DFT results

CaCr3Co4O12 (Im-3)
functional: PBE+U
energy of formation: -1.7 eV per atom

B₂Pr₂V (P4₂/mnm)
functional: GGA-PBE
energy of formation: 0.1 eV per atom

Ag₂CoCu (P4/mmm)
functional: r²SCAN
remark: doubtful: it includes the strain energy of another functional's geometry
energy of formation: 0.3 eV per atom

Y2GaAlO6 (Cm)
functional: GGA-PBEsol
energy of formation: -2.9 eV per atom